Calculated properties

Al2O3 (aluminum(III) oxide) in Pnma, orthorhombic / GGA-PBEsol / wavenumber of the lowest-lying optical phonon at the Brillouin zone centre (negative if imaginary) -31.79 cm^-1 / n∞ (orientational average) 1.714; vs expt.: Al2O3 (corundum, R-3c): refractive index = 1.76 (average value)
ordered Cd0.75Hg0.25S in R3m, rhombohedral / SG4 / wavenumber of the lowest-lying optical phonon at the Brillouin zone centre (negative if imaginary) 24.27 cm^-1
GaAl2B2N5 in Imm2, orthorhombic / r²SCAN / wavenumber of the lowest-lying optical phonon at the Brillouin zone centre (negative if imaginary) 164.3 cm^-1 / lattice thermal conductivity (κxx + κyy + κzz)/3 at 300 K 69.83 W m⁻¹ K⁻¹ / average lattice thermal conductivity of the isotopically pure crystal at 300 K 72.89 W m⁻¹ K⁻¹
Ga2CO in P-4m2, tetragonal / GGA-PBEsol / wavenumber of the lowest-lying optical phonon at the Brillouin zone centre (negative if imaginary) 170.2 cm^-1 / lattice thermal conductivity (κxx + κyy + κzz)/3 at 300 K 28.92 W m⁻¹ K⁻¹ / κL perpendicular to c at 300 K 32.75 W m⁻¹ K⁻¹ / c-axis lattice thermal conductivity at 300 K 21.27 W m⁻¹ K⁻¹ / average lattice thermal conductivity of the isotopically pure crystal at 300 K 29.64 W m⁻¹ K⁻¹
BeMg3Se2Te2 in Pmm2 / GGA-PBEsol / wavenumber of the lowest-lying optical phonon at the Brillouin zone centre (negative if imaginary) 36.02 cm^-1 / one-third of the trace of the high-frequency dielectric tensor 5.713 / n∞ (orientational average) 2.390
TiIrCoAl in F-43m, cubic, at 16 GPa / GGA-PBEsol / wavenumber of the lowest-lying optical phonon at the Brillouin zone centre (negative if imaginary) 210.7 cm^-1
AgCuF6 in R-3, rhombohedral / GGA-PBEsol / wavenumber of the lowest-lying optical phonon at the Brillouin zone centre (negative if imaginary) 86.40 cm^-1
ordered Hf0.5Zr0.5GeO4 in I-4m2, tetragonal, -3% isotropic strain within the (100) plane / r²SCAN / wavenumber of the lowest-lying optical phonon at the Brillouin zone centre (negative if imaginary) 45.51 cm^-1 / one-third of the trace of the high-frequency dielectric tensor 4.024 / n∞ (orientational average) 2.006